First-principles data

At the PBEsol ΔSCF on r2SCAN+rVV10 geometries level, a Hf atom (in C6H16HfN2; bonded to 2 N, and to 3 O of the surface) of the adsorbed product of the step O-H* + O-Hf(NEtMe)3* → (O)2Hf(NEtMe)2* + HNEtMe (earlier: Hf(NEtMe)4 binds at O-H and loses NEtMe as HNEtMe) on hydroxylated (1̄11) face of monoclinic-phase HfO₂ bearing 2.3 terminal and 2.3 bridging OH groups per square nanometer (adsorbate coverage of 0.76 per nm²) (remark: not checked against measurements; the product may have lower forms; less sure for a transition metal in a compound) shows a core-level Hf 4f7/2 binding-energy shift (relative to Hf bonded to 4 N in gaseous Hf(NEtMe)4) of 0.40 eV.